Simulation summary

## W3MoSO7 (Pm)
r2SCAN+D3(BJ) results
CBM effective mass: 0.55 m₀

## Fr2NbSeCl5 (I4mm)
GGA-PBEsol results
CBM effective mass: 1.97 m₀